## interfacial Ta at coincident W(001)/TiN(001), areal solute density 1/0.80 nm⁻², commensurate 8:9 surface cells, θ = 45°, ε(TiN) = -0.2%, -0.2%
DFT-PBEsol results
remark: the same calculation in r2SCAN missed its lab check; an idealized interface, with no sites tried inside the TiN
ΔW_sep per solute atom (Rice-Wang), solute on the TiN fracture surface, negative for embrittlement: 4.93 eV

## C11b WSi₂ (114)[11̄0] symmetric tilt grain boundary containing interstitial N, 1 solute atom per 0.82 nm²
DFT-r2SCAN results
remark: not checked against measurements
change in ideal work of separation per segregant atom, Rice-Wang thermodynamic model, segregant remaining at its as-fractured site (negative if embrittling): -1.63 eV
Δ(2γ_int), solute left at its as-cleaved site: -0.32 J m-2
E_seg^FS of an interstitial solute from bulk WSi₂, solute kept at its as-cleaved position (negative = bound): -4.19 eV